First-principles data

| Compound | Symmetry | Case | Method | Remark | Result |
|---|---|---|---|---|---|
| gas-phase ion-pair formation e⁻ + ZrCl2(OEt) → ZrCl2⁻ + OEt⁺ (rearranged) + e⁻ | - | - | r2SCAN-D4//ωB97X-D3(BJ) | not checked against measurements | thermochemical threshold energy at 0 K 10.20 eV |
| P42/nmc tetragonal Hf<sub>0.5</sub>Zr<sub>0.5</sub>O<sub>2</sub>, Sr on 3.12% of cation sites, compensating O vacancies on 1.56% of O sites | - | clamped to the polar phase's (001) plane at 0% biaxial strain, in its own lowest orientation, one quasi-random Zr16Hf15SrO63 cell | DFT (LDA) | not checked against measurements; the tetragonal cell is distorted, and is tetragonal only on average | shortest edge of the pseudocubic cell 5.003 Å; middle edge of the pseudocubic cell 5.047 Å; longest edge of the pseudocubic cell 5.207 Å |
| the aqueous conversion of [AlF2(OH)(H2O)3] (octahedral, singlet) to [AlF2(OH)(H2O)] (tetrahedral, singlet) | - | balanced by liquid water | ωB97M-V/SMD//B3LYP-D4 with no outer waters | not checked against measurements | standard Gibbs energy change at 25 °C -6.4 kJ/mol |
| dissociation of adsorbed CH<sub>2</sub>CCCHCHC into adsorbed CHCCCHCHC and H on the Ni/Si-terminated NiSi(111) surface | - | - | harmonic transition-state theory on r2SCAN+rVV10//rev-vdW-DF2 | the same calculation in rev-vdW-DF2 missed its lab check on barriers | log10 of the forward rate constant in s⁻¹ (200 °C) -1.3; log10 of the forward rate constant in s⁻¹ (300 °C) 1.3; log10 of the forward rate constant in s⁻¹ (400 °C) 3.1; log10 of the backward rate constant in s⁻¹ (300 °C, per site at unit coverages) -0.2 |
| Mo(CH3NCH2)(N(CH3)2) adsorbed on Mo/N-terminated β-Mo2N(001) | - | - | optB88-vdW//rev-vdW-DF2 | the same calculation in rev-vdW-DF2 missed its lab check | formation energy (against Mo(s), CH4(g), NH3(g) and H2(g)) 2.10 eV |
| reaction CH<sub>3</sub>OH* + O* → CH<sub>3</sub>O* + OH* on the Mo(110) surface | - | - | rev-vdW-DF2 | this method missed its lab check; a lower minimum lies just before the saddle | activation barrier from the separately adsorbed reactants 0.17 eV |
| single H<sub>2</sub>S molecule interacting with a perfect freestanding hexagonal SiO<sub>2</sub> bilayer | - | - | HSE06-D3(BJ) on r2SCAN+rVV10 geometries | r2SCAN+rVV10 missed its lab check on the few such cases measured | adsorption energy (in its physisorption well, negative if bound) -0.208 eV; energy relative to the free gas (in its well within the opening) 0.383 eV |
| wurtzite aluminum nitride | - | substitutional lithium impurity at the aluminum site (Li<sub>Al</sub>), neutral, 2 unpaired electrons | DFT (r2SCAN) | rough, as its electronic state depends on the k-points | on-site force constant of Li (softest direction) 2.6 eV/Å²; on-site force constant of Li (intermediate direction) 4.5 eV/Å²; on-site force constant of Li (stiffest direction) 7.0 eV/Å² |
| gas-phase dissociative ionization e⁻ + LaCl2(SMe) → LaCl(SMe)⁺ + Cl + 2 e⁻ | - | - | PBE0-D3(BJ)//ωB97X-D3(BJ) | not checked against measurements | thermochemical threshold energy at 0 K 10.79 eV |
| Ti substituting for Cu at the Σ5 (310)[001] symmetric tilt grain boundary in θ-CuAl2 | - | one solute atom per 0.91 nm² | DFT (r2SCAN) | not checked against measurements; a lower, rearranged form isn't counted | Rice-Wang change in the work of separation per solute atom (negative if embrittling) (solute at its most stable site on either fracture surface) -0.27 eV; change in the work of separation per area (solute at its most stable site on either fracture surface) -0.05 J/m²; free-surface segregation energy from a substitutional site in bulk CuAl2 (negative if bound) (solute at its most stable site on either fracture surface) -0.74 eV |
| neutral H atom interacting with a neutral Bi atom in vacuum | - | lowest electronic state found, relative to the separate atoms | scalar-relativistic LDA | not checked against measurements | interaction energy (0.3 Å apart) 567.9 eV; interaction energy (0.35 Å apart) 394.4 eV; interaction energy (0.4 Å apart) 280.8 eV; interaction energy (0.45 Å apart) 204.0 eV |
| BN | F-43m | interstitial P, in the growth that favours it most, with chemical potentials relative to the elements of 0 eV for P | r2SCAN with HSE06 band edges | a lower state may be missing; the guest may have taken a host atom's site; not checked against measurements | formation energy with Fermi level at valence band top (charge +1) 11.85 eV; formation energy with Fermi level in mid gap 14.74 eV |